Calculated properties

Calculations on the reaction Ru(cyclo[C(CH(CH3)2)CHCHC(CH2)CHCH])(chd)* → Ru(chd)* + cyclo[C(CH(CH3)2)CHCHC(CH2)CHCH]* on Ru(0001) (chd: 1,3-cyclohexadiene) with rev-vdW-DF2 (remark: this method puts whole depositions too far uphill) yield a reaction energy (each species adsorbed separately) of -0.37 eV.

Calculations on Si-site Pt in beta-trisilicon tetranitride (total magnetic moment 1 μB for q = -3 and 0 μB for q = -4) with r2SCAN (remark: an unsure charge correction; such values missed their lab check) yield a relaxation energy (charge -3, from the geometry of charge -4) of 1.01 eV, a Huang Rhys factor (charge -3, from the geometry of charge -4) of 39, an effective phonon energy (charge -3, along the -3/-4 configuration coordinate) of 22 meV, a relaxation energy (charge -4, from the geometry of charge -3) of 1.10 eV, a Huang Rhys factor (charge -4, from the geometry of charge -3) of 39 and an effective phonon energy (charge -4, along the -3/-4 configuration coordinate) of 24 meV.

With r²SCAN+rVV10, we obtain for a metal-ferroelectric-metal stack of (001)-oriented P4mm PbTiO3 and Pt(001) electrodes at zero bias (17 cation planes thick, ending in PbO, fcc Pt strained to fit the film, abrupt single-domain model, with Sr in place of all the outermost cations at its top interface, polarized away from the top interface, planes counted from the interface that the polarization points away from) (remark: not checked against measurements) a density of states at the Fermi level in cation plane 1 of 0.024 per eV per cation, a density of states at the Fermi level in cation plane 2 of 0.0062 per eV per cation, a density of states at the Fermi level in cation plane 3 of 0.00043 per eV per cation, a density of states at the Fermi level in cation plane 4 of 0.00030 per eV per cation, a density of states at the Fermi level in cation plane 5 of 1.8e-05 per eV per cation and a density of states at the Fermi level in cation plane 6 of 1.6e-05 per eV per cation.

Calculations on AlH2(iPr-amd) adsorbed on Cu(111) (iPr-amd: N,N'-diisopropylacetamidinate) with detailed balance with unit sticking on optB88-vdW//rev-vdW-DF2 (remark: the same calculation in rev-vdW-DF2 missed its lab check on binding energies; some starts fell apart, so it may be short-lived) yield a log10 of the desorption rate constant in s⁻¹ (200 °C) of -0.5, a log10 of the desorption rate constant in s⁻¹ (300 °C) of 2.6 and a log10 of the desorption rate constant in s⁻¹ (400 °C) of 4.9.

With B2GP-PLYP-D3(BJ)//ωB97X-D3(BJ), we obtain for the gas-phase dissociative ionization e⁻ + SiCl2(SMe) → SiCl2 + SMe⁺ + 2 e⁻ (remark: not checked against measurements) a thermochemical threshold energy at 0 K of 11.09 eV.

With r²SCAN+rVV10, we obtain for a top Zr atom (originally bonded to 6 F) carrying 2 CF3COO (the surface has 2 F fewer) on β-ZrF4(100) surface (1.54 nm² supercell) a Bader charge of the Zr atom of 2.89 e, a total Bader charge of the ligands of -1.35 e, an outward displacement of the Zr atom of 0.09 Å, a length of the Zr atom's shortest bond to the surface of 2.09 Å and a number of the Zr atom's remaining bonds to the surface of 5.

With r²SCAN+rVV10, we obtain for SiH2(NHtBu)2 adsorbed on a free monolayer of h-BN (molecular adsorption, coverage 0.74 nm⁻²) a deformation energy of the surface of 0.01 eV, a deformation energy of the adsorbate of 0.04 eV, an interaction energy of the deformed adsorbate and surface of -0.66 eV and a nonlocal dispersion term of the adsorption energy of -0.45 eV.

Calculations on the gas-phase reaction BCl3(SMe2) → BCl3 + Me2S with PBE0-D3(BJ) yield a B-S distance to the leaving ligand in the reactant of 1.997 Å, a total Wiberg-Mayer bond order to the leaving ligand of 0.76, a relaxed force constant of the bond that breaks of 115 N/m, a Bader charge on the leaving ligand in the reactant of 0.19 e and an electronic dissociation energy to unrelaxed fragments of 176 kJ/mol.

With ωB97X-D3(BJ), we obtain for gaseous SiHMe3 (name: trimethylsilane) a Hirshfeld charge on the Si atom of 0.36 e, a Hirshfeld charge on the lone H on the central Si of -0.10 e and a Hirshfeld charge on each methyl ligand of -0.09 e.

Calculations on a C atom (in C3H9Si; bonded to 3 H and Si; one of 3 alike) of the adsorbed product of the step O-H* + SiMe3(NMe2) → O-SiMe3* + HNMe2 on 4H-SiC(0001) surface whose top silicon atoms each carry one chemisorbed OH (coverage 1.02 × 10¹⁴ cm⁻²) with r²SCAN ΔSCF on r²SCAN+rVV10 geometries (remark: not checked against measurements; an idealized termination; the product may have lower forms) yield a core-level C 1s binding-energy shift (relative to C bonded to 3 H and Si in gaseous SiMe3(NMe2)) of -0.78 eV, an initial-state part of the C 1s shift (relative to C bonded to 3 H and Si in gaseous SiMe3(NMe2)) of 0.29 eV and a final-state (screening) part of the C 1s shift (relative to C bonded to 3 H and Si in gaseous SiMe3(NMe2)) of -1.07 eV.

With r2SCAN, we obtain for Hf-site Si in monoclinic hafnium(IV) oxide (space group P21/c, #14) (charge -1, C1 symmetry, atom: the defect's Si, with 3 O as neighbours) an on-site force constant (stiffest axis, with all other atoms held) of 33.1 eV/Å², an on-site force constant (middle axis, with all other atoms held) of 25.0 eV/Å² and an on-site force constant (softest axis, with all other atoms held) of 20.4 eV/Å².

With rev-vdW-DF2, we obtain for bond scission in adsorbed CH3N yielding CH3* + N* on the Hf/N termination of HfN(100) (remark: this method missed its lab check; the program warned about an electronic state) an activation barrier from the adsorbed reactant of 2.05 eV.